DFT results

Calculations on an O atom (bonded to 2 In, 1 Ga and 1 Zn; to 1 In, 1 Ga and 1 Zn without the defect; 2.89 Å from the defect) at an O vacancy holding one H (charge +1; as H on metal; the missing O was bonded to 2 In and 2 Ga; nearest metals Ga at 1.9 Å, In at 2.2 Å, Ga at 2.6 Å, In at 2.8 Å and In at 3.5 Å) in amorphous InGaZnO4 (cooled at 270 K/ps) with HSE06 on r2SCAN geometries (remark: such values missed their lab check; a learned potential made the glass) yield a ¹⁷O NMR quadrupolar coupling parameter C_Q of -3.78 MHz.